DFT results

When the magnesium mercury selenide Mg₃Hg₂Se₅ (R3m) is calculated with DFT (LDA), the volume is 27 Å^3/atom.